{"formula": "orthorhombic Al₆PAs₄Sb", "sg": "Pmm2", "case": "at the lattice parameters of Ga₆PAs₄Sb", "xc": "r²SCAN", "mean NN distance [Å]": 2.457, "average distance from the Al site to its 4 nearest neighbors [Å]": 2.473}
{"formula": "tetragonal Si₅C₃", "sg": "I4̄2m", "case": "+3% [001] uniaxial strain, lateral dimensions fixed", "xc": "r²SCAN", "mean NN distance [Å]": 1.986, "shortest center-to-vertex distance in the C coordination polyhedron [Å]": 1.938, "longest C bond length in the first coordination shell [Å]": 1.981}
{"formula": "monoclinic RuSi", "sg": "P2₁/c", "case": "at the lattice parameters of CoSi", "xc": "r²SCAN", "mean NN distance [Å]": 2.260, "average distance from the Ru site to its 13 nearest neighbors [Å]": 2.516}
{"formula": "tetragonal SnPb₂CGe₂", "sg": "I4̄m2", "case": "shear strain of +3.6% between the [001] and [110] directions", "xc": "r²SCAN", "mean NN distance [Å]": 2.512, "shortest center-to-vertex distance in the C coordination polyhedron [Å]": 2.412, "longest C bond length in the first coordination shell [Å]": 2.431}
{"formula": "hexagonal MoAu₃", "sg": "P6₃/mmc", "case": "at the lattice parameters of MoIr₃", "xc": "r²SCAN", "mean NN distance [Å]": 2.698, "average distance from the Au site to its 12 nearest neighbors [Å]": 2.732}
{"formula": "tetragonal HfCo₂Cu", "sg": "P4/mmm", "case": "at the lattice parameters of HfRh₂Cu", "xc": "r²SCAN", "mean NN distance [Å]": 2.703, "average distance from the Co site to its 12 nearest neighbors [Å]": 2.748}
{"formula": "orthorhombic CdZrO₃", "sg": "Pnma", "case": "at the lattice parameters of CaZrO₃", "xc": "r²SCAN", "mean NN distance [Å]": 2.148, "average distance from the Cd site to its 8 nearest neighbors [Å]": 2.556}
{"formula": "bromellite (BeO)", "case": "shear strain of +6.75% between the [11̄00] and [112̄0] directions", "xc": "r²SCAN", "mean NN distance [Å]": 1.624, "shortest center-to-vertex distance in the Be coordination polyhedron [Å]": 1.624, "longest Be bond length in the first coordination shell [Å]": 1.665}